DFT results

Task: estimate the r2SCAN result for a Pd_{Ru} center in AlRu4TaTi2 (space group P4/mmm, #123) (1 of 16 replaced).
Answer: substitution energy 1.02 eV

Q: What does WC give for a Pt_{Ge} center (site 2 of 2) in GeS2 (germanium disulphide) (space group Fdd2, #43) (1 of 12 replaced) (remark: doubtful)?
A: The calculated largest energy gap near the Fermi level is 0.922 eV.
Experiment gives undoped GeS2 (amorphous, glass) an optical gap of 3.2 eV (approximate).

Task: estimate the PBEsol result for Fe3CoSn4 (space group Im-3m) (remark: not the ground state).
Answer: average DOS within approximately ±0.4 eV of the Fermi level 0.903 states/eV per atom, spin polarization P close to the Fermi level 10.16 %, largest atomic spin magnetic moment 0.534 Bohr magnetons, magnetocrystalline anisotropy energy (MAE, easy axis positive) 0.000 meV/atom, uniaxial magnetocrystalline anisotropy constant Ku (positive for easy axis) 0.000 MJ/m³ and local orbital moment on the most magnetic species 0.013 Bohr magnetons

Q: What does PBEsol give for Ni5Pt4Ir (space group P4/mmm, #123)?
A: The average DOS within approximately ±0.4 eV of the Fermi level is 1.516 states/eV per atom, the spin polarization P close to the Fermi level is -17.72 % and the largest atomic spin magnetic moment is 0.632 Bohr magnetons.

Task: estimate the PBEsol result for Al6ZrHf3Sc2 (space group Imm2, #44).
Answer: cell volume per atom 18.5 Å³/atom

Q: What does r2SCAN+D3(BJ) give for a V_{Cu}[0] center in bandylite (H4CuBO4Cl) (44-atom supercell)?
A: The calculated largest energy gap near the Fermi level is 3.733 eV and the calculated HOMO-LUMO gap is 0.000 eV.

Task: estimate the r2SCAN+D3(BJ) result for a (110) slab of InCuAg4 (space group P4/mmm, #123) (6.3 Å slab) (remark: doubtful).
Answer: average DOS within approximately ±0.2 eV of the Fermi level 0.446 states/eV per atom

Task: estimate the PBEsol result for Ga6In3TlMg6 (space group C2, #5).
Answer: calculated band-gap energy 0.00 eV

Q: What does OFR2 give for InLa3Ge (space group Fmmm, #69) (remark: doubtful: it includes the strain energy of another functional's geometry)?
A: The formation energy is -0.66 eV per atom.

Q: What does r2SCAN+rVV10 give for the (010) surface of NbFeGe (space group Pnma) (5.7 Å film) (remark: doubtful: it includes the strain energy of another functional's geometry)?
A: The surface energy is 2.77 J m-2.

Q: What does r2SCAN+D3(BJ) give for Tl substituting for Sn (site 1 of 2) in CdSnO2 (space group P21/m) (1 in 8)?
A: The lattice constant a is 6.072 Å, the lattice parameter b is 5.634 Å, the lattice constant c is 7.699 Å, the average distance from the impurity site to the 4 nearest atoms is 2.556 Å and the ΔV/V (per-atom volumes) is 0.384 %.

Q: What does HSE06 give for a Cr_{V} center in V2BaP2 (space group I4/mmm, #139) (1 of 10 replaced)?
A: The average DOS within approximately ±0.4 eV of the Fermi level is 0.448 states/eV per atom.

Q: What does r2SCAN+D4 give for a Te_{S} center in Hg2CdSSe2 (space group Cm, #8) (1 of 6 replaced) (remark: doubtful: it includes the strain energy of another functional's geometry)?
A: The substitution energy is 0.57 eV.

Task: estimate the HSE06 result for the (100) surface of V2GeO6 (space group C2/m) (6.9 Å film) (remark: doubtful: it includes the strain energy of another functional's geometry).
Answer: surface energy 0.57 J m-2

Q: What does WC give for an In_{Ga} center in GaCsSe2 (space group C2/c, #15) (1 of 8 replaced) (remark: doubtful: it includes the strain energy of another functional's geometry)?
A: The substitution energy is 0.33 eV.

Task: estimate the r2SCAN result for a Mg_{In} center (site 1 of 2) in In3TiSc12 (space group P4/mmm, #123) (1 of 6 replaced).
Answer: lattice constant a 4.505 Å, lattice constant c 18.26 Å, average distance from the impurity site to the 12 nearest atoms 3.207 Å and ΔV/V (per-atom volumes) 0.465 %